{"formula": "RuPbAg₂Br₈", "sg": "P2/m, no. 10", "xc": "r²SCAN+rVV10", "E_f [eV/atom]": -0.54}